{"formula": "CoSi₂", "sg": "Fm3̄m, No. 225", "case": "fluorite-type structure, under a constant hydrostatic pressure of 8 GPa, in tension along [100], other stresses relaxed, stress and strain counted from the hydrostatic state", "xc": "r²SCAN", "remark": "run without spin, though a magnetic state lies lower at the highest stress", "stiffness of the softest long-wavelength acoustic wave (at 12.5% tensile strain) [GPa]": 6.6}
{"formula": "NH₂/NH-terminated amorphous Si₃N₄ (4.3 NH₂/nm², 4.3 NH/nm²)", "case": "full inhibitor layer of trimethoxy(phenyl)silane (bound by SiPh(OMe)3 + H* → SiC8H11O2* + CH4O), 1.16 nm² cell, 1.7 molecules per nm²", "xc": "HSE06-D3(BJ)//r²SCAN+rVV10", "remark": "r2SCAN+rVV10 missed its lab check on layers' densities and losses; one patch of a glass that a learned potential made; the slab has a lower form; this layer may not form", "mean reaction energy per molecule [eV]": -0.65, "reaction energy of putting back the most weakly held molecule [eV]": -0.55}
{"formula": "Hf₅Pd₉P₇", "sg": "Amm2, No. 38", "case": "r2SCAN structure, axes a < c < b", "xc": "LAK + Boltzmann transport with a constant relaxation time", "remark": "the same calculation in r2SCAN missed its lab check on Hall coefficients for a constant mean free path; so anisotropic that a polycrystal's value can lie far from the mean", "ordinary weak-field Hall coefficient at 295 K (negative if electron-like) (field along a) [×10⁻¹⁰ m³/C]": -15.0, "ordinary weak-field Hall coefficient at 295 K (negative if electron-like) (field along b) [×10⁻¹⁰ m³/C]": -0.599, "ordinary weak-field Hall coefficient at 295 K (negative if electron-like) (field along c) [×10⁻¹⁰ m³/C]": 24.2, "ordinary weak-field Hall coefficient at 295 K (negative if electron-like) (averaged over directions) [×10⁻¹⁰ m³/C]": 2.88}
{"formula": "reaction in water of the HF₂⁻ anion with the silicon nitride model compound Si(OH)₃-NHSiF₃ to break the Si–N bond", "case": "3 further explicit waters, etchant at 1 mol/L, associative path", "xc": "PBE0-D3(BJ)/SMD//B3LYP-D4", "remark": "this method missed its lab check", "Gibbs energy of the reactant complex relative to the separated reactants (25 °C) [kJ/mol]": 1.0, "Gibbs energy of the first transition state relative to the separated reactants (Si-F forms and H transfer, 25 °C) [kJ/mol]": 75.2, "Gibbs energy of the first intermediate relative to the separated reactants (adduct, 25 °C) [kJ/mol]": 16.4, "Gibbs energy of the second transition state relative to the separated reactants (2 H transfers, 25 °C) [kJ/mol]": 27.3, "Gibbs energy of the second intermediate relative to the separated reactants (adduct, 25 °C) [kJ/mol]": 16.6, "Gibbs energy of the third transition state relative to the separated reactants (2 H transfers, 25 °C) [kJ/mol]": 44.7}
{"formula": "2-atom Ir cluster on bare Si0.5Ge0.5(100), with buckled dimers (p(2×2))", "case": "lowest form found, including any reaction with the surface", "xc": "r²SCAN+rVV10", "remark": "this method missed its lab check; an atom lies within the surface; may include a change of the surface itself; it reacts with the surface, and a lower structure may well be missing", "binding energy per atom against isolated adatoms (positive if bound) [eV]": 0.51}
{"formula": "amorphous In-Ga-Zn-O (In:Ga:Zn = 1:1:2)", "case": "Zn atom (bonded to 4 O; 3.26 Å from the defect) at an O vacancy holding one H (charge +1; as H on metal; the missing O was bonded to 1 In, 1 Ga and 1 Zn; nearest metals Ga at 1.6 Å, In at 2.1 Å, Zn at 2.4 Å, Zn at 3.2 Å and Zn at 3.3 Å)", "xc": "r²SCAN", "remark": "such values missed their lab check; a learned potential made the glass", "quadrupole coupling C_Q of ⁶⁷Zn [MHz]": -15.2, "field-gradient asymmetry η": 0.76}
{"formula": "aqueous cleavage of the P-O bond of [P(O)(OH)2-OP(O)2(OH)]⁻ by water", "case": "3 further explicit waters, in pure water, direct path with no adduct", "xc": "r²SCAN-D4/SMD//B3LYP-D4", "remark": "this method missed its lab check; the change with temperature is unreliable", "log10 of the Eyring rate per bond in s⁻¹ (80 °C, in pure water)": -4.0, "log10 of the Eyring rate per bond in s⁻¹ (160 °C, in pure water)": -0.7}
{"formula": "Si", "sg": "Fd3̄m, No. 227", "case": "in biaxial tension in (100), equal strains in the plane, free along its normal", "xc": "r²SCAN", "strain energy (at 12% biaxial strain) [meV/atom]": 261.1, "strain energy (at 14% biaxial strain) [meV/atom]": 338.0, "strain energy (at 16% biaxial strain) [meV/atom]": 418.6, "strain energy (at 18% biaxial strain) [meV/atom]": 500.1, "strain energy (at 18.5% biaxial strain) [meV/atom]": 521.1, "strain energy (at 19% biaxial strain) [meV/atom]": 540.1}
{"formula": "reaction Mo(CH2CHCH2)Cp(CO)2* → Mo(CH2CHCH)Cp(CO)2* + H* on Mo(110) precovered with 4.6 H per nm²", "case": "1.75 nm² cell", "xc": "RPBE//rev-vdW-DF2", "remark": "a bond is so stretched that an adsorbate may be little more than its pieces; an adsorbed state may be short-lived", "activation barrier from the adsorbed reactant [eV]": 0.63}
{"formula": "NiAl(110) with 1.1 bromine atoms per square nanometre on the terrace", "case": "etch step *Al + *Br → AlBr(g) (the Al is an adatom, and takes Br from the terrace), 0.92 nm² cell", "xc": "r²SCAN+rVV10", "remark": "not checked against measurements; a higher saddle may lie on the way", "activation barrier [eV]": 0.14, "reverse barrier (from the adsorbed products) [eV]": 1.14, "overall barrier (largest rise from any state to a later one, desorption included) [eV]": 2.88}
{"formula": "zinc-blende ZnS", "case": "interstitial hydrogen (Hᵢ), in its lowest form at each charge", "xc": "r²SCAN", "remark": "not checked against measurements", "relaxation volume (charge +1, Fermi level at the valence band top) [Å³]": 13.8, "relaxation volume (charge +1, Fermi level at the conduction band bottom) [Å³]": 23.2, "slope of the formation energy with tensile biaxial strain in the (001) plane (charge +1, Fermi level at the valence band top) [meV/%]": -55, "slope of the formation energy with tensile strain under uniaxial stress along [110] (charge +1, Fermi level at the valence band top, minimum over orientations) [meV/%]": -37, "slope of the formation energy with tensile strain under uniaxial stress along [110] (charge +1, Fermi level at the valence band top, maximum over orientations) [meV/%]": -19}
{"formula": "gas-phase reaction Sn(OtBu)4 + H2O → Sn(OH)(OtBu)3 + tBuOH", "xc": "ωB97M-V//PBE0-D3(BJ)", "remark": "not checked against measurements; the saddle lies below the separated products; the barrier from the reactants' complex may be much higher", "activation enthalpy at 298 K (one step, from separated reactants) [kJ/mol]": 9.2, "Gibbs energy of activation at 298 K and 1 bar (one step, from separated reactants) [kJ/mol]": 56, "Gibbs energy of activation at 500 K and 1 bar (one step, from separated reactants) [kJ/mol]": 88, "Gibbs energy of activation at 700 K and 1 bar (one step, from separated reactants) [kJ/mol]": 118}
{"formula": "InGaZnO₄ quenched into the amorphous state at 270 K ps⁻¹", "case": "O atom (bonded to 2 In and 1 Ga; 3.66 Å from the defect) at an O vacancy (charge 0; the missing O was bonded to 2 In and 1 Ga; nearest metals In at 1.7 Å, In at 1.8 Å, Ga at 2.4 Å, Ga at 3.5 Å and In at 3.7 Å)", "xc": "r²SCAN", "remark": "not checked against measurements; a learned potential made the glass; includes a lasting rearrangement of the glass; with the core hole its sign may differ", "initial-state O 1s binding-energy shift (relative to its element's mean in the defect-free film) [eV]": -0.13, "initial-state O 1s binding-energy shift (relative to the same atom without the defect) [eV]": -0.02}
{"formula": "O vacancy decorated with 2 H atoms near the amorphous Al₂O₃/amorphous InGaZn₄O₇ interface", "case": "6.4 Å into the amorphous InGaZn4O7 from interface 1", "xc": "HISS", "remark": "one site in one model; shallow levels aren't counted; the passivant doesn't stay bonded at the defect; a nearby site is lower; a lower state of another sort isn't counted; includes a wider rearrangement of the stack", "stable charge with the Fermi level at the VBM of amorphous InGaZn4O7 [e]": 4, "stable charge with the Fermi level at the CBM of amorphous InGaZn4O7 [e]": 0.00}
{"formula": "clean Si(001)-2×1, with one C atom in the nearest like top site that isn't bonded to the site", "case": "reaction PH3(g) → PH2* + H* (dissociative adsorption) at the two atoms of one dimer (bare Si and bare Si), 2.36 nm² cell", "xc": "r²SCAN+rVV10", "zero-point correction to the activation barrier (from the adsorbed state) [eV]": -0.10, "zero-point correction to the transition-state energy (relative to the separated reactants) [eV]": 0.00, "zero-point correction to the adsorption energy before reaction [eV]": 0.10, "zero-point correction to the reaction energy (from the separated reactants to the product) [eV]": 0.06}
{"formula": "amorphous SiO2 with 4.1 OH per nm²", "case": "band of the twist of CH2 bonded to two C (one mode per cell) at the reacting site after the step O-H* + Si(nPr)Cl3 → O-Si(nPr)Cl2* + HCl, 1.5 nm² cell", "xc": "GGA-PBEsol", "remark": "not checked against measurements; one small patch, and a learned potential made the glass; the product may have lower forms; rough, from few k-points", "infrared intensity (per cell, summed over both in-plane directions) [km/mol]": 0.1}
{"formula": "amorphous In-Ga-Zn-O (In:Ga:Zn = 5:1:3)", "case": "In atom (neighbours O at 2.04, 2.20, 2.21, 2.35 and 2.43 Å; H at 1.89 Å; nearest metal Zn at 3.18 Å; 1.89 Å from the defect) at an O vacancy holding one H (charge +1; as H on metal; the missing O was bonded to 3 In and 1 Zn; nearest metals Zn at 1.6 Å, In at 2.1 Å, In at 2.6 Å, Zn at 3.0 Å and In at 3.0 Å)", "xc": "HSE06 on r²SCAN geometries", "remark": "such values missed their lab check, which had only other elements; a learned potential made the glass", "quadrupole coupling C_Q of ¹¹⁵In [MHz]": -295, "field-gradient asymmetry η": 0.68}
{"formula": "gas-phase dissociation MeCHO → CH3CO + H", "case": "parent molecule: acetaldehyde", "xc": "B2GP-PLYP-D3(BJ)//ωB97X-D3(BJ)", "remark": "not checked against measurements", "bond dissociation energy at 0 K [eV]": 3.67}
{"formula": "Al-doped m-ZrO₂ (P21/c), 6.25 cat% Al, with 1.56% compensating O vacancies", "case": "clamped to the polar phase's (001) plane at -2% biaxial strain, in its own lowest orientation, one quasi-random Zr30Al2O63 cell", "xc": "r²SCAN+rVV10", "remark": "not checked against measurements", "energy relative to the polar Pca21 film [meV per formula unit]": -17.5}
{"formula": "amorphous In-Ga-Zn-O (In:Ga:Zn = 2:1:1)", "case": "Zn atom (bonded to 4 O; 3.01 Å from the defect) at an O vacancy holding one H (charge +1; as H on metal; the missing O was bonded to 1 Ga and 2 Zn; nearest metals Ga at 1.9 Å, Zn at 2.0 Å, Zn at 2.8 Å, Zn at 3.0 Å and Zn at 3.3 Å)", "xc": "LAK on r²SCAN geometries", "remark": "such values missed their lab check; a learned potential made the glass", "quadrupole coupling C_Q of ⁶⁷Zn [MHz]": -19.2}
{"formula": "alpha-Al2O3", "sg": "R-3c", "case": "vacancy of Al, net spin 2 μB at charge +1 and 3 μB at charge 0, in a metastable form at charge 0", "xc": "r²SCAN", "remark": "the spin is unsure; one charge would lose its carrier to a band; this method missed its lab check", "transition level above valence band (+1/0) [eV]": 0.00, "transition level below conduction band (+1/0) [eV]": 7.15}
{"formula": "the reaction SiH2Cl* → SiHCl* + H* on Si-terminated ZrSi2(021) (axes c < a < b)", "xc": "optB88-vdW//rev-vdW-DF2", "remark": "not checked against measurements", "reaction energy (each species adsorbed separately) [eV]": -0.22}
{"formula": "polar Pca2₁ HfO₂ with cation-site fractions of 3.12% In and 3.12% Ta", "case": "stress-free, one quasi-random Hf30InTaO64 cell, uniform polarization reversal through the tetragonal structure", "xc": "r²SCAN+rVV10", "volume per cation site (at the transition state) [Å³]": 33.25, "calculated band gap (at the transition state) [eV]": 4.48}
{"formula": "monoclinic HfO₂", "case": "gold substituting for hafnium (Au(Hf)), charge +2, spin 1/2, about C1 symmetry, nucleus: O with 4 Hf at 2.15 to 2.24 Å, 2.52 Å from the atom with the most spin", "xc": "r²SCAN on HSE06 geometries", "quadrupole coupling eQVzz/h of ¹⁷O [MHz]": -0.57, "net spin on the atom (in its Voronoi cell) [electrons]": 0.032}
{"formula": "short-circuited Pd(111)/wurtzite AlN(0001)/Pd(111) capacitor", "case": "8 cation planes thick, fcc Pd strained to fit the film, abrupt single-domain model, at the interface that the polarization points away from", "xc": "r²SCAN+rVV10", "remark": "not checked against measurements", "areal density of contacts from the film's N to the electrode's Pd [per nm²]": 12.0, "shortest length of contacts from the film's N to the electrode's Pd [Å]": 2.13, "mean length of contacts from the film's N to the electrode's Pd [Å]": 2.14, "areal density of contacts from the film's Al to the electrode's Pd [per nm²]": 28.0, "shortest length of contacts from the film's Al to the electrode's Pd [Å]": 2.71, "mean length of contacts from the film's Al to the electrode's Pd [Å]": 2.95}
{"formula": "clean copper (111) versus OH-terminated amorphous HfO₂ (6.7 OH/nm²)", "case": "initial uptake of (cyclopentadienyl)tris(dimethylamido)hafnium after the inhibitor diethyl sulfide (100 Pa; a layer with a one-molecule gap in each cell wherever it stays), precursor at 10 Pa", "xc": "transition-state theory on rev-vdW-DF2//r²SCAN+rVV10 (no better than guessing on published processes)", "remark": "this method missed its lab check on sticking probabilities; first steps on ideal surfaces, not a film's selectivity; one patch of a glass that a learned potential made; this approach missed its lab check on selectivity; uptake on Cu(111) is rough", "log10 of the uptake rate on Cu(111) over that on HfO2 (150 °C)": -1.6, "log10 of the uptake rate on Cu(111) over that on HfO2 (250 °C)": -2.5, "log10 of the uptake rate on Cu(111) over that on HfO2 (350 °C)": -2.8}
{"formula": "amorphous Ga2O3", "case": "14 O atoms (those within 4 Å of the defect) at interstitial H (charge -1; as H on metal; nearest metals Ga at 1.5 Å, Ga at 2.9 Å, Ga at 2.9 Å, Ga at 3.0 Å and Ga at 3.3 Å)", "xc": "r²SCAN", "remark": "not checked against measurements; a learned potential made the glass; usually not the lowest form at this charge; without the cell's charged background, about 0.2 eV higher per unit of positive charge", "mean initial-state O 1s binding-energy shift (relative to the same atoms without the defect) [eV]": -0.21}
{"formula": "As–Cs pair (neutral atoms, isolated)", "case": "lowest electronic state found, spin-unrestricted", "xc": "scalar-relativistic LDA", "remark": "unlike r2SCAN's", "net number of unpaired spins (0.3 Å apart)": 0.00, "net number of unpaired spins (0.45 Å apart)": 2}
{"formula": "the gas-phase dissociative electron attachment e⁻ + Cu(OH)2 → Cu(OH) + OH⁻", "xc": "B2GP-PLYP-D3(BJ)//ωB97X-D3(BJ)", "remark": "not checked against measurements; the double hybrid and the other functionals disagree", "thermochemical threshold energy at 0 K [eV]": 0.55}
{"formula": "Cu", "sg": "Fm3̄m, No. 225", "case": "B_i–Cl_Cu defect pair, 108-site supercell, 1.95 Å apart, sharing no host neighbours, B beside 5 Cu", "xc": "r²SCAN", "change in the relaxation volume on pairing [Å³]": -1.7, "largest displacement of a host atom [Å]": 0.19, "Bader charge of B [e]": 0.08, "shortest B-Cu distance [Å]": 1.99, "Bader charge of Cl [e]": -0.72, "shortest Cl-Cu distance [Å]": 2.29}
{"formula": "Ni5Al3", "sg": "Cmmm", "case": "0.2 at.% excess Ni, with the a axis shorter than b", "xc": "PBEsol + dilute-defect thermodynamics", "remark": "the same calculation in r2SCAN missed its lab check on diffusion in compounds; a lower form of the defect may exist", "effective activation energy at 300 °C of diffusion by the Ni antisite-vacancy pair, formation plus migration (along c) [eV]": 2.82}
{"formula": "surface reaction CH₂CHCH₂_ads → CH₂CHCH_ads + H_ads on NiSi(111), Ni/Si termination", "xc": "harmonic transition-state theory on rev-vdW-DF2", "remark": "this method missed its lab check on barriers; the barrier may be too low, as DFT didn't follow the whole path", "log10 of the forward rate constant in s⁻¹ (200 °C)": 1.2, "log10 of the forward rate constant in s⁻¹ (300 °C)": 3.3, "log10 of the forward rate constant in s⁻¹ (400 °C)": 4.8, "log10 of the backward rate constant in s⁻¹ (300 °C, per site at unit coverages)": 5.2}